First-principles data

At the MACE-MPA-0 (machine-learned potential) level, orthorhombic perovskite SmRhO3 shows a formation energy of -2.27 eV per atom.
At the MACE-MPA-0 (machine-learned potential) level, the strontium lead tin selenide SrPb2Sn3Se9 [#5] (remark: doubtful: it relaxed to a cell whose proportions differ from the given one's by over 8%) shows a formation energy of -0.49 eV per atom.
At the PET-OMat-S (machine-learned potential) level, Ca2LaCu4Ga2 [C2/m] shows a formation energy of -0.31 eV per atom.
According to DFT (r2SCAN), CuTe2Se2 [#15] (remark: doubtful: it includes the strain energy of another functional's geometry) has a formation energy of 0.00 eV per atom.
According to SCAN+rVV10, BiI2Br [#1] has a formation energy of -0.77 eV per atom.
According to SevenNet-0 (machine-learned potential), SrZnCl4 [I41/a] has a formation energy of -1.90 eV per atom.
At the DFT (PBEsol) level, YLuCl5F [I4mm] shows a formation energy of -2.54 eV per atom.
According to PET-OMat-S (machine-learned potential), intermetallic Sc4PdNi3 [#166] has a formation energy of -0.58 eV per atom.
According to PET-OMat-S (machine-learned potential), the zirconium titanium arsenide ZrTiAs2 [#160] has a formation energy of -0.97 eV per atom.
At the SevenNet-l3i5 (machine-learned potential) level, Ti8SiGeC4S2 [Imm2] shows a formation energy of -1.11 eV per atom.
According to PET-MAD-S 1.6+D3(BJ) (machine-learned potential), an ultrathin sheet of In3SeF7 [#156] (1 layer) has a formation energy of -2.36 eV per atom.
According to SCAN+rVV10, the iridium indium oxide IrInO4 [#13] (remark: doubtful: it includes the strain energy of another functional's geometry) has a formation energy of -1.18 eV per atom.
At the MACE-MPA-0 (machine-learned potential) level, intermetallic Fe2Co5RuGa8 [#139] shows a formation energy of -0.24 eV per atom.
According to optPBE-vdW, Ti2W2CN [I-4m2] (remark: doubtful: it includes the strain energy of another functional's geometry) has a formation energy of -0.60 eV per atom.
At the BLYP+D3(BJ) level, intermetallic CsMgBi [#129] (remark: doubtful: it includes the strain energy of another functional's geometry) shows a formation energy of -0.64 eV per atom.
At the SevenNet-0 (machine-learned potential) level, intermetallic V3CrRh20 [#42] shows a formation energy of -0.19 eV per atom.
According to hybrid DFT (HSE06), the tantalum niobium carbide TaNbC2 [#141] (remark: doubtful: it includes the strain energy of another functional's geometry) has a formation energy of -0.72 eV per atom.
According to hybrid DFT (HSE06), PdWP2 [P63/mmc] (remark: doubtful: it includes the strain energy of another functional's geometry) has a formation energy of -0.47 eV per atom.
At the MACE-MPA-0 (machine-learned potential) level, Ge2SnSiO8 [#2] shows a formation energy of -1.98 eV per atom.
According to hybrid DFT (HSE06), Ti4N5 [I4/m] (remark: doubtful: it includes the strain energy of another functional's geometry) has a formation energy of -1.62 eV per atom.
At the hybrid DFT (HSE06) level, intermetallic Cr3Pd2 [#139] (remark: doubtful: it includes the strain energy of another functional's geometry) shows a formation energy of 0.75 eV per atom.
At the DFT (r2SCAN) level, RbNbI2Cl4 [#2] shows a formation energy of -1.50 eV per atom.
According to DFT (r2SCAN), Cs3K2AgSb2 [R-3m] has a formation energy of -0.56 eV per atom.
According to rev-vdW-DF2, C6NH6Br3 [#11] has a formation energy of -0.16 eV per atom.